Simulation summary

[HSE06] Hf2NbC2N (space group Imm2): volume = 11.7 Å³/atom
[HISS] Pt2Pd3Ni3 (space group Pmmm) (remark: doubtful: the cell isn't fully relaxed): volume = 14.0 Å³/atom
[rev-vdW-DF2] Ti3VS3Se5 (space group P3m1), +3% uniaxial strain along [1-100]: net moment = 0.06 μB/atom
[MACE-MPA-0 (machine-learned potential)] Ni2AgIn2 (space group P3m1) (remark: without LO-TO splitting): top optical phonon = 198 cm-1
[PET-MAD-S 1.6 (machine-learned potential)] Rb2PdH6 (space group Fm-3m): shear modulus (Hill average) = 2.78 GPa, Young's modulus (Hill average) = 7.84 GPa, elastic constant C11 = 20.12 GPa, elastic constant C12 = 11.14 GPa, elastic constant C44 = 2.00 GPa, Poisson's ratio (Hill average) = 0.408
[AM05] MgPbS2 (space group Pmc2_1): mean electron mass = 0.56 m_e
[HSE06] Sr3Pd (space group P6_322): theoretical band gap = 0.00 eV
[HSE06] Au3Sb (space group Pm-3m): theoretical band gap = 0.00 eV
[LDA] ZrPtNi3Pd (space group R3m): density of states within about 0.4 eV of the Fermi level = 1.088 states/eV per atom
[HSE06] La3RuSi (space group Pm-3m): volume = 30.9 Å³/atom
[PBEsol] WRu3NiSi5 (space group P4mm): density of states within about 0.2 eV of the Fermi level = 0.453 states/eV per atom
[PBEsol] Al8PAs3Sb4 (space group C2): energy of formation = -0.27 eV/atom
[HSE12] LaSnSbO6 (space group P-31m): theoretical band gap = 4.17 eV
[r²SCAN] Be3Pb4S3Se4 (space group R3m) (remark: doubtful: it includes the strain energy of another functional's geometry): energy of formation = -0.56 eV/atom
[SevenNet-0 (machine-learned potential)] InSc7N8 (space group R-3m) (remark: without LO-TO splitting): top optical phonon = 640 cm-1
[HSE06] Ti3VMoN5 (space group R3m): theoretical band gap = 0.00 eV
[r2SCAN+D3(BJ)] Au6Al (space group R-3): volume = 17.0 Å³/atom
[r²SCAN] Ta3Y2S6 (space group R32): volume = 18.9 Å³/atom
[rigid-ion Morse (force field)] Ba2TiSnO6 (space group Fm-3m): volume = 13.4 Å³/atom
[HSE06+D3] ZrW2O8 (space group P-3m1): lattice constant a = 5.883 Å, lattice constant c = 6.190 Å, density = 5.253 g/cm³, mean distance to the nearest neighbour = 1.792 Å; vs lab value: ZrW2O8 (P213): density 5.08 g/cm³
[MS-B86bl] NbPdSi (space group Pnma), +1.2% biaxial strain in the (010) plane: density of states within about 0.4 eV of the Fermi level = 0.541 states/eV per atom
[TM] TaPd6Sb (space group P4/mmm): volume = 15.5 Å³/atom
[PBEsol] LiIn5S4Se4 (space group P-42m), -2% uniaxial strain along [110]: volume = 25.7 Å³/atom
[HSE06] D0a MoNi3: theoretical band gap = 0.00 eV